Calculated properties

When potassium hexafluorobismuthate(V) (P-31c) is calculated with DFT-LDA, the theoretical least direct gap is 3.31 eV.
When chloryl fluoride (P1) is calculated with r²SCAN+rVV10, the theoretical least direct gap is 4.21 eV.